| Compound | Case | Method | Remark | Result |
|---|---|---|---|---|
| amorphous In2O3 | In atom (bonded to 6 O; to 5 O without the defect; 3.84 Å from the defect) at an O vacancy (charge +2; the missing O was bonded to 4 In; nearest metals In at 2.2 Å, In at 2.3 Å, In at 2.3 Å, In at 2.7 Å and In at 3.6 Å) | HSE06 on r²SCAN geometries | such values missed their lab check, which had only other elements; a learned potential made the glass; includes a lasting rearrangement of the glass; the sign means little, as η is near 1 | nuclear quadrupole interaction constant C_Q(¹¹⁵In) -201 MHz |
| non-crystalline In–Ga–Zn oxide with [In]:[Ga]:[Zn] = 5:1:6 | In atom (bonded to 5 O and 1 H; to 5 O without the defect; 1.90 Å from the defect) at interstitial H (charge -1; as H on metal; nearest metals In at 1.9 Å, In at 1.9 Å, In at 2.8 Å, Zn at 3.0 Å and Zn at 3.2 Å) | LAK on r²SCAN geometries | such values missed their lab check, which had only other elements; a learned potential made the glass; usually not the lowest form at this charge; the sign means little, as η is near 1 | nuclear quadrupole interaction constant C_Q(¹¹⁵In) -94 MHz |
| non-crystalline In–Ga–Zn oxide with [In]:[Ga]:[Zn] = 2:2:1 | In atom (bonded to 6 O; to 5 O without the defect; 2.54 Å from the defect) at interstitial H (charge +1; as a hydroxyl; nearest metals In at 2.5 Å, In at 2.7 Å, In at 2.7 Å, In at 2.7 Å and Zn at 2.7 Å) | HSE06 on r²SCAN geometries | such values missed their lab check, which had only other elements; a learned potential made the glass; includes a lasting rearrangement of the glass | nuclear quadrupole interaction constant C_Q(¹¹⁵In) 315 MHz |
| amorphous In-Ga-Zn oxide (In:Ga:Zn = 5:1:3) | In atom (bonded to 5 O; 3.58 Å from the defect) at interstitial H (charge -1; as H on metal; nearest metals In at 2.0 Å, In at 2.0 Å, Zn at 2.4 Å, Zn at 2.8 Å and In at 3.6 Å) | LAK on r²SCAN geometries | such values missed their lab check, which had only other elements; a learned potential made the glass; usually not the lowest form at this charge | nuclear quadrupole interaction constant C_Q(¹¹⁵In) 227 MHz |
| amorphous InGaZnO4 (cooled at 3 K/ps) | In atom (bonded to 6 O; 3.28 Å from the defect) at an O vacancy (charge 0; the missing O was bonded to 3 In and 1 Zn; nearest metals Zn at 1.7 Å, In at 1.8 Å, In at 2.6 Å, In at 3.1 Å and In at 3.3 Å) | LAK on r²SCAN geometries | such values missed their lab check, which had only other elements; a learned potential made the glass | nuclear quadrupole interaction constant C_Q(¹¹⁵In) -189 MHz |
| non-crystalline In–Ga–Zn oxide with [In]:[Ga]:[Zn] = 2:1:1 | In atom (bonded to 6 O at 2.16 to 2.26 Å), defect-free, melt-quenched sample 2 | r²SCAN | such values missed their lab check, which had only other elements; a learned potential made the glass | nuclear quadrupole interaction constant C_Q(¹¹⁵In) 73 MHz; quadrupolar asymmetry 0.26 |
| amorphous indium zinc oxide with an atomic In:Zn ratio of 2:1 | In atom (neighbours O at 2.05, 2.08, 2.16, 2.19 and 2.21 Å; nearest metal In at 3.04 Å; 2.76 Å from the defect) at an O vacancy (charge +2; the missing O was bonded to 3 In; nearest metals In at 2.2 Å, In at 2.2 Å, In at 2.8 Å, In at 3.3 Å and In at 3.6 Å) | LAK on r²SCAN geometries | such values missed their lab check, which had only other elements; a learned potential made the glass; includes a lasting rearrangement of the glass | nuclear quadrupole interaction constant C_Q(¹¹⁵In) 166 MHz; quadrupolar asymmetry 0.34 |
| non-crystalline In–Ga–Zn oxide with [In]:[Ga]:[Zn] = 1:2:1 | In atom (bonded to 5 O; 3.41 Å from the defect) at an O vacancy holding one H (charge +1; as H on metal; the missing O was bonded to 1 In and 2 Ga; nearest metals Ga at 1.9 Å, In at 2.0 Å, Ga at 2.9 Å, In at 3.1 Å and Zn at 3.3 Å) | r²SCAN | such values missed their lab check, which had only other elements; a learned potential made the glass; includes a lasting rearrangement of the glass | nuclear quadrupole interaction constant C_Q(¹¹⁵In) 173 MHz; quadrupolar asymmetry 0.46 |
| amorphous In-Zn oxide (In:Zn = 1:3) | In atom (bonded to 5 O at 2.11 to 2.22 Å), defect-free, quenched sample 1 | r²SCAN with semicore states | such values missed their lab check, which had only other elements; a learned potential made the glass | nuclear quadrupole interaction constant C_Q(¹¹⁵In) 263 MHz |
| amorphous indium gallium oxide with an atomic In:Ga ratio of 3:1 | In atom (bonded to 6 O; to 5 O without the defect; 2.84 Å from the defect) at interstitial H (charge +1; as a hydroxyl; nearest metals In at 2.7 Å, In at 2.8 Å, In at 2.8 Å, Ga at 3.0 Å and In at 3.2 Å) | LAK on r²SCAN geometries | such values missed their lab check, which had only other elements; a learned potential made the glass; includes a lasting rearrangement of the glass | nuclear quadrupole interaction constant C_Q(¹¹⁵In) 192 MHz |
| non-crystalline In–Ga–Zn oxide with [In]:[Ga]:[Zn] = 1:3:2 | In atom (with a share of the trapped electrons; neighbours O at 2.08, 2.15, 2.24 and 2.64 Å; nearest metal Ga at 2.57 Å; 3.81 Å from the defect) at interstitial H (charge -1; as a hydroxyl; nearest metals Zn at 2.4 Å, Zn at 2.5 Å, Zn at 2.8 Å, In at 2.9 Å and Ga at 2.9 Å) | HSE06 on r²SCAN geometries | such values missed their lab check, which had only other elements; a learned potential made the glass; metals trap two of the electrons, and in HSE06 such forms are almost never as stable as charge +1 | nuclear quadrupole interaction constant C_Q(¹¹⁵In) -492 MHz; quadrupolar asymmetry 0.30 |
| amorphous indium zinc oxide with an atomic In:Zn ratio of 5:1 | In atom (bonded to 6 O; 3.74 Å from the defect) at interstitial H (charge -1; as a hydroxyl; nearest metals Zn at 2.4 Å, Zn at 2.5 Å, In at 2.7 Å, In at 2.7 Å and In at 3.5 Å) | HSE06 on r²SCAN geometries | such values missed their lab check, which had only other elements; a learned potential made the glass; it may ionize in a larger cell; metals trap two of the electrons, and in HSE06 such forms are almost never as stable as charge +1; includes a lasting rearrangement of the glass | nuclear quadrupole interaction constant C_Q(¹¹⁵In) 181 MHz |
| non-crystalline In–Ga–Zn oxide with [In]:[Ga]:[Zn] = 2:1:2 | In atom (bonded to 6 O; 3.58 Å from the defect) at an O vacancy (charge 0; the missing O was bonded to 1 In, 1 Ga and 1 Zn; nearest metals Ga at 1.5 Å, Zn at 1.6 Å, In at 2.2 Å, Zn at 3.3 Å and Zn at 3.4 Å) | HSE06 on r²SCAN geometries | such values missed their lab check, which had only other elements; a learned potential made the glass | nuclear quadrupole interaction constant C_Q(¹¹⁵In) -203 MHz |
| non-crystalline In–Ga–Zn oxide with [In]:[Ga]:[Zn] = 1:1:2 | In atom (bonded to 6 O; 3.99 Å from the defect) at interstitial H (charge -1; as H on metal; nearest metals Ga at 1.6 Å, Zn at 1.9 Å, Zn at 2.3 Å, In at 3.0 Å and Zn at 3.2 Å) | HSE06 on r²SCAN geometries | such values missed their lab check, which had only other elements; a learned potential made the glass; usually not the lowest form at this charge; includes a lasting rearrangement of the glass; the sign means little, as η is near 1 | nuclear quadrupole interaction constant C_Q(¹¹⁵In) 235 MHz |
| non-crystalline In–Ga–Zn oxide with [In]:[Ga]:[Zn] = 3:1:1 | In atom (bonded to 5 O; 3.53 Å from the defect) at interstitial H (charge +1; as a hydroxyl; nearest metals Ga at 2.5 Å, Zn at 2.6 Å, In at 2.7 Å, In at 2.9 Å and In at 3.1 Å) | r²SCAN | such values missed their lab check, which had only other elements; a learned potential made the glass | nuclear quadrupole interaction constant C_Q(¹¹⁵In) -282 MHz; quadrupolar asymmetry 0.30 |
| non-crystalline In–Ga–Zn oxide with [In]:[Ga]:[Zn] = 4:2:3 | In atom (bonded to 6 O at 2.11 to 2.36 Å), defect-free, melt-quenched sample 1 | r²SCAN | such values missed their lab check, which had only other elements; a learned potential made the glass | nuclear quadrupole interaction constant C_Q(¹¹⁵In) -211 MHz; quadrupolar asymmetry 0.71 |
| non-crystalline In–Ga–Zn oxide with [In]:[Ga]:[Zn] = 4:1:1 | In atom (bonded to 6 O; 2.77 Å from the defect) at interstitial H (charge -1; as a hydroxyl; nearest metals Zn at 2.3 Å, In at 2.5 Å, In at 2.6 Å, In at 2.6 Å and In at 2.8 Å) | LAK on r²SCAN geometries | such values missed their lab check, which had only other elements; a learned potential made the glass; it may ionize in a larger cell; metals trap two of the electrons, and in HSE06 such forms are almost never as stable as charge +1 | nuclear quadrupole interaction constant C_Q(¹¹⁵In) 227 MHz |
| amorphous indium zinc oxide with an atomic In:Zn ratio of 1:2 | In atom (bonded to 5 O at 2.06 to 2.33 Å), defect-free, melt-quenched sample 1 | r²SCAN with semicore states | such values missed their lab check, which had only other elements; a learned potential made the glass | nuclear quadrupole interaction constant C_Q(¹¹⁵In) -241 MHz |
| amorphous indium zinc oxide with an atomic In:Zn ratio of 1:1 | In atom (bonded to 5 O and 1 H; to 6 O without the defect; 1.86 Å from the defect) at an O vacancy holding two H (charge 0; as two H on metals; the missing O was bonded to 3 In and 1 Zn; nearest metals Zn at 1.9 Å, In at 2.1 Å, In at 2.2 Å, In at 2.7 Å and Zn at 3.2 Å) | HSE06 on r²SCAN geometries | such values missed their lab check, which had only other elements; a learned potential made the glass | nuclear quadrupole interaction constant C_Q(¹¹⁵In) 220 MHz |
| amorphous indium gallium oxide with an atomic In:Ga ratio of 1:1 | In atom (bonded to 5 O; 3.76 Å from the defect) at an O vacancy (charge +2; the missing O was bonded to 1 In and 2 Ga; nearest metals Ga at 1.9 Å, In at 2.5 Å, Ga at 2.7 Å, In at 3.4 Å and Ga at 3.5 Å) | HSE06 on r²SCAN geometries | such values missed their lab check, which had only other elements; a learned potential made the glass; includes a lasting rearrangement of the glass; the sign means little, as η is near 1 | nuclear quadrupole interaction constant C_Q(¹¹⁵In) -201 MHz |
| non-crystalline In–Ga–Zn oxide with [In]:[Ga]:[Zn] = 10:1:1 | In atom (bonded to 5 O at 2.08 to 2.21 Å), defect-free, melt-quenched sample 4 | r²SCAN with semicore states | such values missed their lab check, which had only other elements; a learned potential made the glass; the sign means little, as η is near 1 | nuclear quadrupole interaction constant C_Q(¹¹⁵In) 242 MHz |
| non-crystalline In–Ga–Zn oxide with [In]:[Ga]:[Zn] = 1:4:1 | In atom (bonded to 6 O; 3.19 Å from the defect) at interstitial H (charge -1; as H on metal; nearest metals Ga at 1.6 Å, Ga at 2.9 Å, Ga at 3.1 Å, In at 3.2 Å and In at 3.2 Å) | r²SCAN | such values missed their lab check, which had only other elements; a learned potential made the glass; usually not the lowest form at this charge; includes a lasting rearrangement of the glass | nuclear quadrupole interaction constant C_Q(¹¹⁵In) 76 MHz; quadrupolar asymmetry 0.77 |